{"formula": "amorphous InGaZnO4 cooled from the melt at 270 K/ps", "case": "O atom (neighbours Ga at 1.82 Å (which has 4 O), Zn at 1.92 Å (4 O), In at 2.06 Å (6 O); 2.37 Å from the defect) at interstitial H (charge 0; as H on metal; nearest metals Zn at 1.7 Å, Ga at 2.4 Å, Zn at 2.5 Å, Ga at 2.8 Å and In at 3.0 Å)", "xc": "LAK on r2SCAN geometries", "remark": "a learned potential made the glass; the structure isn't a minimum in HSE06; this form is never the stable one in HSE06", "Fermi contact coupling A_iso of ¹⁷O [MHz]": -40.2, "¹⁷O hyperfine principal value (smallest in magnitude) [MHz]": -13.3, "¹⁷O hyperfine tensor eigenvalue of second-largest magnitude [MHz]": -13.6, "¹⁷O HFC tensor principal value of greatest magnitude [MHz]": -93.6}